Calculated properties

According to LAK on r2SCAN geometries, a Zn atom (bonded to 4 O at 1.95 to 1.98 Å) in a-InGaZnO₄ model prepared by cooling at 270 K/ps (melt-quench model no. 6, without defects) (remark: such values missed their lab check; a learned potential made the glass) has a ⁶⁷Zn quadrupole coupling constant (C_Q) of 8.2 MHz.